Simulation summary

Calculations on AgCuAl2Te4 [I-42m] with r2SCAN+rVV10 yield an electron density-of-states effective mass of 0.17 m_0, a conduction band effective density of states N_c at 300 K of 1.7e+18 cm^-3, an E_CB2 − E_CB1 of 0.57 eV, a m_h of 0.52 m_0, a hole DOS mass m_dh of 1.2 m_0 and a VB effective density of states at 300 K of 3.2e+19 cm^-3.

Calculations on orthorhombic Pb5MnSb2O11 [Cmcm, #63] with r2SCAN+U yield an electron density-of-states effective mass of 0.28 m_0, a conduction band effective density of states N_c at 300 K of 3.8e+18 cm^-3, an energy separation to the next conduction band of the same spin of 1.33 eV, a m_h of 9.7 m_0, a hole DOS mass m_dh of 8.3 m_0 and a VB effective density of states at 300 K of 6e+20 cm^-3.

With DFT-r2SCAN, we obtain for Sr2MgMoO6 [Fm-3m] an electron density-of-states effective mass of 3.5 m_0, a conduction band effective density of states N_c at 300 K of 1.6e+20 cm^-3, an E_CB2 − E_CB1 of 0.50 eV, a m_h of 2.0 m_0, a hole DOS mass m_dh of 5.7 m_0 and a VB effective density of states at 300 K of 3.4e+20 cm^-3.

Calculations on monoclinic SrAgSbSe3 [P2_1/m, #11] with r2SCAN+rVV10 yield an electron density-of-states effective mass of 0.59 m_0, a conduction band effective density of states N_c at 300 K of 1.1e+19 cm^-3, an E_CB2 − E_CB1 of 0.68 eV, a m_h of 1.1 m_0, a hole DOS mass m_dh of 2.8 m_0 and a VB effective density of states at 300 K of 1.2e+20 cm^-3.

With DFT-r2SCAN, we obtain for triclinic Gd3(BO3)S3 [P-1, #2] an electron density-of-states effective mass of 1.3 m_0, a conduction band effective density of states N_c at 300 K of 3.7e+19 cm^-3, an energy separation to the next conduction band of the same spin of 0.55 eV, a m_h of 1.1 m_0, a hole DOS mass m_dh of 1.1 m_0 and a VB effective density of states at 300 K of 3.1e+19 cm^-3.

Calculations on Ag10Ge3S11 [P-1] with DFT-r2SCAN yield an electron density-of-states effective mass of 0.24 m_0, a conduction band effective density of states N_c at 300 K of 3e+18 cm^-3, an E_CB2 − E_CB1 of 0.83 eV, a m_h of 2.0 m_0, a hole DOS mass m_dh of 3.5 m_0 and a VB effective density of states at 300 K of 1.6e+20 cm^-3.

Calculations on tetragonal Cu10Mn2Sb4S13 [I-42m, #121] with DFT-r2SCAN yield an electron density-of-states effective mass of 0.95 m_0, a conduction band effective density of states N_c at 300 K of 2.3e+19 cm^-3, an energy separation to the next conduction band of the same spin of 0.18 eV, a m_h of 2.0 m_0, a hole DOS mass m_dh of 2.6 m_0 and a VB effective density of states at 300 K of 1.1e+20 cm^-3.

Calculations on hexagonal TmAlCO [P6_3mc, #186] with DFT-r2SCAN yield an electron density-of-states effective mass of 1.4 m_0, a conduction band effective density of states N_c at 300 K of 4.2e+19 cm^-3, an E_CB2 − E_CB1 of 0.18 eV, a m_h of 0.93 m_0, a hole DOS mass m_dh of 1.8 m_0 and a VB effective density of states at 300 K of 6.2e+19 cm^-3.

Calculations on orthorhombic MnAlF5 [Immm, #71] with r2SCAN+U yield an electron density-of-states effective mass of 0.65 m_0, a conduction band effective density of states N_c at 300 K of 1.3e+19 cm^-3, an energy separation to the next conduction band of the same spin of 0.84 eV, a m_h of 21 m_0, a hole DOS mass m_dh of 21 m_0 and a VB effective density of states at 300 K of 2.5e+21 cm^-3.

Calculations on monoclinic Li4CoCr3O8 [P2/m, #10] with r2SCAN+U yield an electron density-of-states effective mass of 5.7 m_0, a conduction band effective density of states N_c at 300 K of 3.4e+20 cm^-3, an energy separation to the next conduction band of the same spin of 0.03 eV, a m_h of 8.1 m_0, a hole DOS mass m_dh of 6.0 m_0 and a VB effective density of states at 300 K of 3.7e+20 cm^-3.

With DFT-r2SCAN, we obtain for AgMgAsO4 [I-4] an electron density-of-states effective mass of 0.43 m_0, a conduction band effective density of states N_c at 300 K of 7.1e+18 cm^-3, an E_CB2 − E_CB1 of 4.83 eV, a m_h of 9.2 m_0, a hole DOS mass m_dh of 17 m_0 and a VB effective density of states at 300 K of 1.8e+21 cm^-3.

With DFT-r2SCAN, we obtain for orthorhombic CsCN7 [P2_12_12_1, #19] an electron density-of-states effective mass of 8.8 m_0, a conduction band effective density of states N_c at 300 K of 6.6e+20 cm^-3, an E_CB2 − E_CB1 of 0.00 eV, a m_h of 9.3 m_0, a hole DOS mass m_dh of 18 m_0 and a VB effective density of states at 300 K of 1.8e+21 cm^-3.

With r2SCAN+rVV10, we obtain for triclinic C16H24MnN6O10S4 [P-1, #2] an electron density-of-states effective mass of 12 m_0, a conduction band effective density of states N_c at 300 K of 1e+21 cm^-3, an energy separation to the next conduction band of the same spin of 0.00 eV, an energy offset to the CBM of the other spin channel of 0.00 eV, a hole DOS mass m_dh of 14 m_0 and a VB effective density of states at 300 K of 1.3e+21 cm^-3.

Calculations on triclinic CuFe2V3O12 [P-1, #2] with r2SCAN+U yield an electron density-of-states effective mass of 12 m_0, a conduction band effective density of states N_c at 300 K of 1e+21 cm^-3, an energy separation to the next conduction band of the same spin of 0.00 eV, a hole DOS mass m_dh of 18 m_0, a VB effective density of states at 300 K of 1.9e+21 cm^-3 and a splitting between the top valence band and the next same-spin band of 0.00 eV.

Calculations on monoclinic SrZnCmRuO6 [Pc, #7] with DFT-r2SCAN yield an electron density-of-states effective mass of 4.6 m_0, a conduction band effective density of states N_c at 300 K of 2.4e+20 cm^-3, an energy separation to the next conduction band of the same spin of 0.00 eV, a m_h of 9.4 m_0, a hole DOS mass m_dh of 12 m_0 and a VB effective density of states at 300 K of 1.1e+21 cm^-3.

Calculations on cubic Rb4U3SnS12 [Im-3m, #229] with r2SCAN+rVV10 yield an electron density-of-states effective mass of 6.7 m_0, a conduction band effective density of states N_c at 300 K of 4.4e+20 cm^-3, an E_CB2 − E_CB1 of 0.00 eV, a m_h of 47 m_0, a hole DOS mass m_dh of 23 m_0 and a VB effective density of states at 300 K of 2.7e+21 cm^-3.